First-principles data

Task: estimate the r2SCAN result for O_i near the a-HfO2/a-InGa3Zn2O8 interface (2.5 Å into the amorphous HfO2 from interface 1, bonded to 2 Hf + 1 O at charge +2, bonded to 3 Hf + 1 Zn at charge -2) (remark: one site in one model; the glass itself may hold the carrier; includes a wider rearrangement of the stack; the defect moves or rebonds away from this site; the same calculation in HSE06 missed its lab check).
Answer: transition level above valence band of amorphous InGa3Zn2O8 (0/-2) 1.49 eV

Q: What does r2SCAN give for near-interface Mg_Ga in an a-Al2O3/a-InGa3Zn2O8 stack (0.3 Å into the amorphous InGa3Zn2O8 from interface 1, at a site bonded to 4 O) (remark: one site in one model; the glass itself may hold the carrier; the same calculation in HSE06 missed its lab check)?
A: The transition level above valence band of amorphous InGa3Zn2O8 (0/-1) is 0.30 eV.